Calculated properties

Crystal  Case  Theory  Remark  Result
cyclo-C(CC)CHCHC(CH2)CHCH adsorption structure on Ru(0001)  -  rev-vdW-DF2  this method missed its lab check  reaction energy of formation from gaseous CH4 and gaseous H2 7.92 eV
MoH(EtCp) adsorbed on Mo(110)  -  rev-vdW-DF2  this method missed its lab check  formation energy relative to Mo(s), CH4(g) and H2(g) 4.88 eV
W(C2H5)Cl5 adsorbed on the W(110) surface  -  rev-vdW-DF2  this method missed its lab check; some starts fell apart, so it may be short-lived  formation energy taking W(s), CH4(g), HCl(g) and H2(g) as the reference states -2.36 eV
adsorbed atomic O on (111)-oriented rhodium precovered with 1.9 × 10¹⁴ EtCp ligands/cm²  1.57 nm² cell  rev-vdW-DF2  this method missed its lab check on clean surfaces  reaction energy of formation from gaseous H2O and gaseous H2 0.26 eV
nitrogen-on-oxygen substitutional defect in InGaZnO4 (amorphous)  at an O site originally bonded to Ga at 1.93 Å, Zn at 1.95 Å, Ga at 1.97 Å, Fermi level at the conduction band minimum, against ½N2 and ½O2  r2SCAN  a learned potential made the glass; not checked against measurements, and a related check on crystals missed; a single hole may be bound too weakly; one site in one model  ΔE_f (charge 0) 4.34 eV
interstitial F in amorphous In-Zn oxide (In:Zn = 1:5)  at a site where it rests at charge -1 as a fluoride ion, with F bonded to Zn at 2.04 Å, Zn at 2.16 Å, Zn at 2.33 Å, Fermi level at the conduction band minimum, against ½F2  HISS  a learned potential made the glass; not checked against measurements; one site in one model  ΔE_f (charge -1) -3.57 eV
Co(CH3N(CH3)CH2CHN(CH3)CH3) on the Co(0001) surface  -  RPBE//rev-vdW-DF2  the same calculation in rev-vdW-DF2 missed its lab check  formation energy taking Co(s), CH4(g), NH3(g) and H2(g) as the reference states 8.71 eV
SiN adsorbed on the Si-terminated NiSi2(111) surface  -  RPBE//rev-vdW-DF2  the same calculation in rev-vdW-DF2 missed its lab check  formation energy taking NH3(g), SiH4(g) and H2(g) as reference states 1.13 eV
CH3C(CH3)N adsorbed on Ni/Si-terminated NiSi(111)  -  RPBE//rev-vdW-DF2  the same calculation in rev-vdW-DF2 missed its lab check  formation energy taking CH4(g), NH3(g) and H2(g) as reference states 2.98 eV
Al(C2H5)Cl adsorbed on Al-terminated Al3Ti(110)  -  optB88-vdW//rev-vdW-DF2  the same calculation in rev-vdW-DF2 missed its lab check  formation energy taking Al(s), CH4(g), HCl(g) and H2(g) as the reference states -1.11 eV
SiCl2SiCl3 adsorbed on the Si-terminated CoSi2(111) surface  -  optB88-vdW//rev-vdW-DF2  the same calculation in rev-vdW-DF2 missed its lab check  formation energy taking HCl(g), SiH4(g) and H2(g) as reference states -5.38 eV
O interstitial in an amorphous Ga-Zn mixed oxide (Ga:Zn = 2:1 by moles of metal)  at a site where it rests at charge 0 as a peroxide ion, with O bonded to Ga at 1.92 Å, Zn at 1.96 Å, and O bonded to Ga at 1.87 Å, Fermi level at the conduction band minimum, against ½O2  HSE06 (relaxed in HSE06)  a learned potential made the glass; not checked against measurements, and a related check on crystals missed; one site in one model; a lower form of another sort isn't counted  ΔE_f (charge -1) -0.34 eV
F interstitial in amorphous In-Ga-Zn-O (In:Ga:Zn = 2:1:1)  at a site where it rests at charge -1 as a fluoride ion, with F bonded to In at 2.15 Å, Zn at 2.23 Å, In at 2.24 Å, Fermi level at the conduction band minimum, against ½F2  HSE06 (relaxed in HSE06)  a learned potential made the glass; not checked against measurements; one site in one model  ΔE_f (charge -1) -3.01 eV
SiHOCH(CH2N(CH3)2)(CH3)* on Ni-terminated δ-Ni2Si(100) (b < a < c setting)  -  rev-vdW-DF2  this method missed its lab check  formation energy relative to CH4(g), NH3(g), H2O(g), SiH4(g) and H2(g) 1.53 eV
Rh(cyclo[CCHCHCHCH])(C2H4)2 adsorbed on Si-terminated MnP-type RhSi(011) (axes b < a < c)  -  optB88-vdW//rev-vdW-DF2  the same calculation in rev-vdW-DF2 missed its lab check  formation energy relative to Rh(s), CH4(g) and H2(g) 8.65 eV